DFT results

Task: estimate the PBEsol on rescaled r2SCAN geometries result for the V_B–Cl complex in titanium diboride in P6/mmm (Cl next to 3 B and 6 Ti, including the vacancy's formation, Cl taken from HCl with release of H2, removed B referred to the pure element) (remark: not checked against measurements).
Answer: solution energy without ZPE correction 9.08 eV and ZPE-corrected solution energy (ZPE from r2SCAN) 9.08 eV

Task: estimate the r2SCAN ΔSCF result for a Ga atom (neighbours O at 1.85, 1.89 and 1.93 Å; H at 1.55 Å; nearest metal Zn at 3.10 Å; 1.55 Å from the defect) at an O vacancy holding two H (charge 0; as two H on metals; the missing O was bonded to 2 Ga and 1 Zn; nearest metals Ga at 1.8 Å, Ga at 2.4 Å, Zn at 2.6 Å, Ga at 3.0 Å and Ga at 3.6 Å) in amorphous In-Ga-Zn oxide (In:Ga:Zn = 1:4:1) (remark: not checked against measurements; a learned potential made the glass; includes a lasting rearrangement of the glass).
Answer: Ga 2p BE shift vs. mean Ga BE of the defect-free film 0.00 eV

Q: What does PBEsol give for interstitial H at the (103)[010] symmetric tilt grain boundary in C11b WSi2 (one solute atom per 1.00 nm²) (remark: not checked against measurements)?
A: The ΔE_seg for the preferred segregation site, vs an interstitial site in bulk WSi2 (<0 = bound) is -0.13 eV.

Q: What does RPBE//r2SCAN+rVV10 give for H-adsorbed GaN(10-10) (θ = 18.3 H/nm², initially adsorbate-free surface) (0.99 nm² cell) (remark: a rebuilt layer, which a real surface needn't reach)?
A: The surface-modification-induced change in vacuum level relative to the electrostatic potential at the slab center is 0.69 eV.

Task: estimate the LAK on r2SCAN geometries result for a Zn atom (bonded to 5 O; 3.93 Å from the defect) at interstitial H (charge -1; as a hydroxyl; nearest metals Zn at 2.6 Å, In at 2.7 Å, Ga at 2.8 Å, Zn at 2.8 Å and In at 2.8 Å) in In-Ga-Zn oxide (amorphous, 5:1:6 metal atomic ratio) (remark: such values missed their lab check; a learned potential made the glass; it may ionize in a larger cell; metals trap two of the electrons, and in HSE06 such forms are almost never as stable as charge +1).
Answer: QCC C_Q for Zn-67 -10.9 MHz

Task: estimate the DD-r2SCAN result for the vacancy-Al pair (V_{N}–Al_{Si}) in β-silicon nitride (on the N site with 3 Si neighbours at a mean 1.73 Å, net spin 0 μB at charge +2 and 1 μB at charge +1) (remark: one charge is never the lowest (negative U)).
Answer: mass-weighted displacement ΔQ between charge states +2 and +1 3.92 amu^½ Å and maximum atomic displacement between charge states +2 and +1 0.46 Å

Q: What does LAK on r2SCAN geometries give for an In atom (with a share of the trapped electrons; neighbours O at 2.06, 2.14, 2.21 and 2.24 Å; nearest metal Zn at 2.73 Å; 5.04 Å from the defect) at interstitial H (charge -1; as a hydroxyl; nearest metals Zn at 2.3 Å, Zn at 2.4 Å, Zn at 2.7 Å, In at 2.7 Å and In at 3.0 Å) in a-InZnO (In:Zn = 2:1) (remark: such values missed their lab check, which had only other elements; a learned potential made the glass; it may ionize in a larger cell; metals trap two of the electrons, and in HSE06 such forms are almost never as stable as charge +1)?
A: The C_Q(¹¹⁵In) is 125 MHz and the EFG tensor asymmetry is 0.70.

Task: estimate the r2SCAN on HSE06 geometries result for the N-N pair (N_{O}–N_{O}) in C-type yttrium(III) oxide (charge +1, spin 1/2, about C2 symmetry, nucleus: O with 4 Y at 2.23 to 2.34 Å, 4.63 Å from the atom with the most spin, mean of 4 alike) (remark: in a test radical the isotropic part was over 25% off the all-electron value).
Answer: isotropic hyperfine interaction with the oxygen-17 nucleus -2.89 MHz and electron–nuclear dipolar coupling constant T for ¹⁷O (A∥ = A_iso + 2T) -0.86 MHz